Simulation summary

crystal & space group & system & method & remark & result \\
\hline
HfZrVN3 & P3m1 & on the lattice of HfZrTiN3 & r²SCAN & - & computed Eg 0.0 eV \\
Ba2ZrSnO6 & P4/mmm & under biaxial strain of +2.4% in the (001) plane & PBE & doubtful & hole conductivity effective mass (directional harmonic mean) 1.260 m_e; total energy per atom referenced to zero strain 14.83 meV/atom \\
LaYAl2O6 & P4/mmm & - & HSE06@PBE & - & computed Eg 4.9 eV \\
GaBAsSb & R3m & - & revTPSS & - & average Fermi velocity 9.287 10⁵ m/s \\